DFT results

Calculations on the gas-phase ion-pair formation e⁻ + CH2=CHCN → CHCHCN⁺ (rearranged) + H⁻ + e⁻ (parent molecule: acrylonitrile) with ωB97M-V//ωB97X-D3(BJ) (remark: not checked against measurements) yield a thermodynamic threshold (T = 0 K) of 12.92 eV.
With harmonic transition-state theory on rev-vdW-DF2, we obtain for the surface reaction TiI* → Ti* + I* on the N/Ti-terminated TiN(100) surface (remark: this method missed its lab check on barriers) a log10(k$_1$/s⁻¹), forward step, T = 200 °C of 2.9, a log10(k$_1$/s⁻¹), forward step, T = 300 °C of 4.4, a log10(k$_1$/s⁻¹), forward step, T = 400 °C of 5.5 and a log10 of the backward rate constant in site⁻¹ s⁻¹ at 300 °C and unit coverages of 12.7.
With r2SCAN+rVV10//rev-vdW-DF2, we obtain for the elementary step HCO* + * → CO* + H* on Ir(111) (remark: not checked against measurements) a reaction energy E$_{rxn}$, non-interacting separate adsorbates of -1.16 eV.
Calculations on a V$_{\mathrm{O}}$ center in rutile (TiO$_2$) (charge +1, spin 1/2, about Cs symmetry, nucleus: O with 3 Ti at 1.87 to 1.99 Å, 1.99 Å from the atom with the most spin) with HSE (remark: the defect's images may have set the spin's place; its structure isn't quite that of the measured centre) yield an oxygen-17 hyperfine interaction tensor eigenvalue closest to zero of 0.35 MHz, a ¹⁷O HFC principal value A$_{ii}$ (second largest in magnitude) of 9.02 MHz, a ¹⁷O principal hyperfine coupling constant (largest in magnitude) of 11.2 MHz and a core contribution to the ¹⁷O Fermi contact term of -1.30 MHz.